Calculated properties

We ran RPBE//r²SCAN+rVV10 on the reaction In(CH3)2* + H* → InCH3* + CH4(g) (elimination from an adsorbed fragment; the group's CH3 leaves with the other site's H) at two bonded surface atoms (Ga-H and N-In(CH3)2) on otherwise unpassivated GaN(10-10) surface (slab model with a 1.32 nm² lateral cell) (remark: not checked against measurements; the surface rearranged as it relaxed) and found that its ΔE_rxn (separated products) is -0.18 eV, its reaction energy to the adsorbed products, before desorption is -0.04 eV and its desorption energy E_des (gaseous product) is -0.14 eV.
We ran HSE06-D3(BJ)//r²SCAN+rVV10 on the etch step *OH + *OH → *O + H2O(g) (H2O forming from OH and a neighbouring OH; once the site has reacted with 2 HBr) on pristine bixbyite In2O3(111) (simulation box with 1.78 nm² in-plane area) (remark: not checked against measurements; the initial surface may have a lower form; the product is barely a minimum) and found that its reaction energy to the adsorbed products, before desorption is 1.49 eV.
We ran rev-vdW-DF2 on the reaction MoCl5* + SiI3* → MoCl4* + SiClI3* on the Si-terminated Mo5Si3(110) surface (remark: this method puts whole depositions too far uphill; a bond is so stretched that an adsorbate may be little more than its pieces) and found that its ΔEr (each adsorbed species calculated separately) is -0.81 eV.
When the reaction of adsorbed Al(CH3CH(CH2)CH3)3 with adsorbed RuCl4 to give adsorbed Al(CH3CH(CH2)CH3)3Cl and RuCl3 on the Al/Ru-terminated (110) surface of RuAl is calculated with RPBE//rev-vdW-DF2 (remark: this method puts whole depositions too far uphill), the ΔEr (each adsorbed species calculated separately) is 0.94 eV.
We ran r²SCAN+rVV10 on the reaction SiH2Cl2 → SiH2Cl* + Cl* (dissociative adsorption) on bare wurtzite ZnO(10-10) (1.34 nm² cell) (remark: not checked against measurements; the path is probably at a poor site) and found that its relative energy of the product (non-interacting reactants taken as zero) is -2.50 eV.
We ran RPBE//rev-vdW-DF2 on the reaction Al(N(CH3)2)2(dmap)* → Al(N(CH3)2)(dmap)* + N(CH3)2* on Al/Cu-terminated η2-CuAl(001) (axes b < c < a) (dmap: 1-dimethylamino-2-propoxide) (remark: this method puts whole depositions too far uphill) and found that its ΔEr (each adsorbed species calculated separately) is -0.27 eV.
We ran rev-vdW-DF2 on r²SCAN+rVV10 geometries on the reaction Si-O + HBr → Si-Br + H-O of one molecule with one Si-O bond in amorphous fluorinated silicon oxide (SiOF) with 7 at.% fluorine (simulation cell Si36F8O68) (for one representative 1.62 Å Si–O bond, attacked Si coordinated by 4 O, leaving O by 2 Si, Si–O–Si angle 150°) (remark: the same calculation in r2SCAN+rVV10 missed its lab check on reaction energies; the glass is a bond-switching model) and found that its energy of reaction from the separated gas molecule and glass, negative when energetically favored is 1.04 eV.
We ran optB88-vdW//rev-vdW-DF2 on CH3CH(CH3)NCHCH3(ads) → CH3CH(CH3)NCCH3(ads) + H(ads) on CoSi2(110) with mixed Co/Si termination (remark: not checked against measurements) and found that its ΔEr (each adsorbed species calculated separately) is -0.01 eV.
We ran optB88-vdW//rev-vdW-DF2 on the reaction Ni(dmap)* → Ni* + dmap* on Ni/Si-terminated NiSi(010) (axes b < a < c) (dmap: 1-dimethylamino-2-propoxide) (remark: this method puts whole depositions too far uphill) and found that its ΔEr (each adsorbed species calculated separately) is 0.26 eV.
When the surface reaction CH3CH2I_ads → CH2CH2I_ads + H_ads on Mo(110) with 10.7 × 10¹⁴ cm⁻² of preadsorbed F (slab area 1.12 × 10⁻¹⁴ cm² per cell) is calculated with r²SCAN+rVV10//rev-vdW-DF2 (remark: not checked against measurements; the layer rearranges into a higher form than its reference, and a lower one may exist; an adsorbed state may be short-lived; the layer has a lower arrangement that the search missed), the ΔEr (each adsorbed species calculated separately) is -0.12 eV.
We ran rev-vdW-DF2//r²SCAN+rVV10 on the reaction O-H* + (O)2Zr(NEtMe)2* → (O)3Zr(NEtMe)* + HNEtMe (later ligand exchange; following O-H* + Zr(NEtMe)4 → O-Zr(NEtMe)3* + HNEtMe and then O-H* + O-Zr(NEtMe)3* → (O)2Zr(NEtMe)2* + HNEtMe; the grafted Zr is bonded to four O of the surface) on hydroxylated monoclinic ZrO2(-111) surface bearing 4.5 bridging OH per nm² (simulation box cross-sectional area: 1.33 nm2) (remark: not checked against measurements; the initial surface has a lower form) and found that its reaction energy, separated-product limit, at the best site found is 0.54 eV.
When the reaction GeH4 → GeH3* + H* (dissociative adsorption) on clean (0001) surface of Co (slab model with a 0.84 nm² lateral cell) is calculated with rev-vdW-DF2//r²SCAN+rVV10 (remark: not checked against measurements), the energy change on going from the separated reactants to the product is -1.82 eV.
When the reaction cyclo[C(CH2CO)CHCHCHCH]* → cyclo[C(CH2)CHCHCHCH]* + CO* on Ir(100) is calculated with rev-vdW-DF2 (remark: not checked against measurements), the ΔEr (each adsorbed species calculated separately) is -0.99 eV.
When the reaction Al(CH3)2(Cp)* → Al(CH3)(Cp)* + CH3* on Al/Cu-terminated θ-CuAl2(101) is calculated with optB88-vdW//rev-vdW-DF2 (remark: this method puts whole depositions too far uphill), the ΔEr (each adsorbed species calculated separately) is -0.01 eV.
When the reaction Al(CH3)Cl* → Al(CH3)* + Cl* on Al-terminated D023-ZrAl3(110) is calculated with r²SCAN+rVV10//rev-vdW-DF2 (remark: this method puts whole depositions too far uphill), the ΔEr (each adsorbed species calculated separately) is -0.11 eV.
We ran RPBE//r²SCAN+rVV10 on the etch step (*Ge)(*GeH)2GeF + F2(g) → (*GeH)2GeF2 + *GeF (F2 breaking the Ge-Ge back bond) on Ge(110), with one H on each top Ge atom (1.36 nm² cell) (remark: not checked against measurements) and found that its E_rxn (product minus isolated reactants) is -5.56 eV.